First-principles data

Compound  Case  Method  Remark  Log10 of the binding constant at 25 °C
ligand exchange reaction [Sn(H2O)5]²⁺ + NH2OH → [Sn(NH2OH)(H2O)4]²⁺ + H2O in water  ligand, in any protonation state: hydroxylamine  LC-ωPBE-D3(BJ)/SMD//B3LYP-D4 with no outer waters  the same calculation in ωB97M-V/SMD missed its lab check; the method's mean absolute error on like measurements is 10.4 log units  5.4